Calculated properties

dissociation of adsorbed CH3CHCH into adsorbed CH2CHCH and H on Ir(100) by optB88-vdW//rev-vdW-DF2 (remark: the same calculation in rev-vdW-DF2 missed its lab check) => reaction barrier measured from the adsorbed reactant 0.45 eV
anatase TiO2 (I41/amd), Mn on Ti's site, charge -1, spin 2, about D2d symmetry, nucleus: Mn with 6 O at 1.90 to 2.02 Å, part of the defect and with the most spin by DD-PBE0 on HSE06 geometries (remark: transition-metal guests' couplings missed their lab check; the orbital term is left out, and may be large) => isotropic ⁵⁵Mn HFC a_iso -146 MHz, axial hyperfine constant b(⁵⁵Mn) (A∥ = A_iso + 2b) -32.3 MHz
OH⁻ attack, with N(CH3)4⁺, on the Si-Si bond of SiF-Si in water, at a corner site of a ten-atom Si cluster capped with H that models a Si(111) surface, associative reaction path, 1 M etchant as a preformed complex, 3 added explicit waters by r2SCAN-D4/SMD//B3LYP-D4 (remark: this method missed its lab check) => Δ‡G at 25 °C (greatest increase from the reactants or any preceding local minimum) 42.5 kJ mol⁻¹, log10(k_Eyring/s⁻¹) per bond at 25 °C with 1 mol/L pre-associated etchant 5.3
Si2CN4 (Aea2), Se on N's site, on the 8b site with 1 C neighbours at a mean 1.21 Å by r2SCAN with HSE06 band edges (remark: such peaks were too low in GaN; this method missed its lab check on levels) => peak emission energy E_em for electron capture at charge +1 (if radiative) 1.73 eV
bare α-Al2O3(0001), S atom (in F3S; bonded to 3 F, and to O of the surface) of reacted SF4 (split into F3S (on O) and F (on Al)), coverage 0.73 per nm² by r2SCAN ΔSCF on r2SCAN+rVV10 geometries (remark: not checked against measurements; other products may be lower) => initial-state contribution to the S 2p3/2 core-level shift relative to S bonded to 4 F in gas-phase SF4 -0.43 eV
amorphous SiO2 with an OH coverage of 4.1 nm⁻², etch step (*O)3Si(OH) + HF(g) + NH3(g) → (*O)2SiF(OH) + *OH + NH3(g) (HF breaking the Si-O back bond, with NH3 as the proton's relay), starting geometry around one Si atom: Si-O bonds of 1.60, 1.63, 1.64 and 1.64 Å, in a cell of 1.45 nm² by RPBE//r2SCAN+rVV10 (remark: r2SCAN+rVV10 missed its lab check on barriers; a higher saddle may lie on the way; one patch of a glass that a learned potential made; one site of one small amorphous model; the saddle covers only a later part of the step; the saddle covers only part of the step; the surface is metastable, as it has a lower form) => backward barrier from the adsorbed product state 0.68 eV
the gas-phase oxidative addition CuI + CH4 → CuH(CH3)I by PBE0-D3(BJ)//ωB97X-D3(BJ) (remark: the same calculation in ωB97M-V missed its lab check on transition metals' reaction enthalpies; a species has a lower, rearranged form; a species is a high-lying triplet, not what would really form) => enthalpy of reaction at 298 K 242.3 kJ mol⁻¹
fluorinated monoclinic HfO2(-111) with a surface F density of 18.3 × 10¹⁴ cm⁻², surface F atom (bonded to 2 Hf; 3.1 Å below the adsorbate-free surface's top heavy atom) beside intact adsorbed MgCp2, adsorbed at a surface density of 0.76 × 10¹⁴ per cm² by r2SCAN on r2SCAN+rVV10 geometries (remark: the surface is metastable, as it has a lower form; partly dissociated, with a bond stretched by over 18%; a bond of the surface opens) => initial-state Bader charge of F (no core hole) -0.75 e, Bader charge on F in the core-hole state, including the charge of the hole -0.03 e
amorphous phase of In-Ga-Zn-O with 2:3:1 cation stoichiometry, In atom (bonded to 6 O; 3.27 Å from the defect) at an O vacancy with one H 2.0 Å away (charge -1; as H on metal; the missing O was bonded to 1 In and 2 Ga; the metals nearest to the vacant site are In at 1.5 Å, Ga at 2.0 Å, Ga at 2.6 Å, Zn at 3.3 Å and Ga at 3.4 Å) by LAK on r2SCAN geometries (remark: such values missed their lab check, which had only other elements; a learned potential made the glass; it may ionize in a larger cell; metals trap two of the electrons, and in HSE06 such forms are almost never as stable as charge +1) => ¹¹⁵In NQCC (C_Q) -200 MHz
otherwise bare Si(001)-2×1 with one Ge atom in the nearest like top site that isn't bonded to the site, reaction SiH2Cl* → SiHCl* + H* (decomposition of an adsorbed fragment; the group's H moves to a surface Si atom that is three or more bonds from its site, and its Si atom bonds to a surface Ge atom that is two bonds from its site) at the two atoms of one dimer (Si-SiH2Cl and Si-Cl), surface cell area 2.36 nm² by transition-state theory on HSE06-D3(BJ)//r2SCAN+rVV10 (remark: r2SCAN+rVV10 missed its lab check on barriers; a bare dimer is flat rather than buckled in some state; a spin crossing wasn't calculated; a structure isn't fully relaxed; the reference surface relaxed to a lower form) => log10(k/s⁻¹) at 400 °C 5.0, log10(k/s⁻¹) at 600 °C 6.8, log10(k/s⁻¹) at 800 °C 8.0, log10(k/s⁻¹) at 1000 °C 8.8
gas-phase dissociation AsMe2(SiMe3) → AsMe(SiMe3) + CH3 by r2SCAN-D4//ωB97X-D3(BJ) (remark: not checked against measurements) => bond dissociation energy (BDE) at 0 K 2.45 eV
amorphous In-Ga-Zn oxide (In:Ga:Zn = 1:1:2), O atom (of a hydroxyl; neighbours Zn at 1.94 Å (which has 4 O), Zn at 2.14 Å (5 O), Zn at 2.16 Å (4 O); H at 0.967 Å; 0.97 Å from the defect) at interstitial H (charge +1; as a hydroxyl; nearest metals Zn at 2.5 Å, Zn at 2.6 Å, Zn at 2.6 Å, Zn at 2.9 Å and Zn at 3.0 Å) by r2SCAN with a full core hole (remark: such values missed their lab check; a learned potential made the glass; includes a lasting rearrangement of the glass) => O K-edge absorption onset shift relative to the same atom without the defect 1.15 eV, E_centroid(with defect) − E_centroid(without defect) for the same atom's O K-edge absorption 1.07 eV
aqueous-phase oxidation of In(OH)2(H2O)-SbH2 (a model cluster for InSb) with Br2 at the In-Sb bond, explicit solvation by 3 extra waters, 1 molar etchant, oxidation in more than one elementary step by ωB97M-V/C-PCM//B3LYP-D4 (remark: this method missed its lab check; no saddle was found, so a constrained structure stands in for it; includes the metal's uptake of water; the metal may hold too few waters) => G(TS1) − G(separated reactants) for Sb–Br formation and Br–Br scission at 25 °C 2.7 kJ mol⁻¹
phosphosilicate glass with one P to eight Si (modelled as Si32P4O74), reaction P-O + CH3OH → P-OCH3 + H-O of one molecule with one P-O bond, at one 1.58 Å bond picked for a low transition state, with the attacked P bonded to 4 O, and the leaving O to 1 P and 1 Si at an angle of 137° to the bond by r2SCAN+rVV10 (remark: the glass is a bond-switching model; other bonds change too; the highest of 2 saddles; the H passes by way of another atom; rough, as the saddle's unstable mode wasn't resolved; a higher saddle may lie on the way) => zero-point energy (ZPE) contribution to the transition state energy, referenced to the isolated molecule and the empty glass 0.07 eV
Si-substituted Hf0.5Zr0.5O2 in the antipolar orthorhombic Pbca structure (3.12% of cation sites) with uncompensated vacancies on 3.12% of the O sublattice, fully relaxed, single Zr16Hf15SiO62 SQS by r2SCAN+rVV10 (remark: an electronic state is unsure) => mean Si charge state from Bader partitioning, positive for electron loss 1.99 e, mean Hf charge state from Bader partitioning, positive for electron loss 2.72 e, mean Zr charge state from Bader partitioning, positive for electron loss 2.61 e, mean O charge state from Bader partitioning, positive for electron loss -1.36 e
am-Ga2O3, O atom (bonded to 3 Ga; 2.79 Å from the defect) at an O vacancy holding one H (charge +1; as H on metal; the missing O was bonded to 3 Ga; nearest metals Ga at 1.7 Å, Ga at 1.9 Å, Ga at 2.3 Å, Ga at 3.0 Å and Ga at 3.7 Å) by LAK on r2SCAN geometries (remark: such values missed their lab check; a learned potential made the glass) => ¹⁷O quadrupole coupling C_Q (eQV_zz/h) 4.52 MHz